| compound | method | remark | result |
|---|---|---|---|
| C₂H₂* dissociation to 2 CH* on Ru(0001) | harmonic transition-state theory on rev-vdW-DF2 | this method missed its lab check on barriers | 200 °C forward rate constant, log10(k/s⁻¹) 4.7; 300 °C forward rate constant, log10(k/s⁻¹) 6.2; 400 °C forward rate constant, log10(k/s⁻¹) 7.2; common logarithm of the rate constant of the back reaction in s⁻¹ per site, at 300 °C and unit coverages 2.1; log10 of the reaction probability per incident gas molecule at 300 °C 0.0 |
| the reaction CH2C(O)CHC(C)O* → CHC(O)CHC(C)O* + H* on Rh(211) | harmonic transition-state theory on RPBE//rev-vdW-DF2 | - | 200 °C forward rate constant, log10(k/s⁻¹) 2.9; 300 °C forward rate constant, log10(k/s⁻¹) 4.7; 400 °C forward rate constant, log10(k/s⁻¹) 6.0; common logarithm of the rate constant of the back reaction in s⁻¹ per site, at 300 °C and unit coverages 6.9 |
| the reaction BH2Cl* → BHCl* + H* on Mo(111) | harmonic transition-state theory on optB88-vdW//rev-vdW-DF2 | the same calculation in rev-vdW-DF2 missed its lab check on barriers; the barrier may be far too high, as the path may not begin at the reactant's lowest pose; a reactant or product has no intact minimum; further bonds break past the saddle | 200 °C forward rate constant, log10(k/s⁻¹) 8.7; 300 °C forward rate constant, log10(k/s⁻¹) 9.5; 400 °C forward rate constant, log10(k/s⁻¹) 10.1; log10 of the reaction probability per incident gas molecule at 300 °C 0.0 |
| the reaction HI* + O* → OH* + I* on Ru/Si-terminated CsCl-type RuSi(110) | harmonic transition-state theory on r2SCAN+rVV10//rev-vdW-DF2 | the same calculation in rev-vdW-DF2 missed its lab check on barriers; no saddle was found on the path | common logarithm of the rate constant of the forward reaction in s⁻¹ per site, at 200 °C and unit coverages 12.8; common logarithm of the rate constant of the forward reaction in s⁻¹ per site, at 300 °C and unit coverages 13.0; common logarithm of the rate constant of the forward reaction in s⁻¹ per site, at 400 °C and unit coverages 13.1; common logarithm of the rate constant of the back reaction in s⁻¹ per site, at 300 °C and unit coverages 3.6 |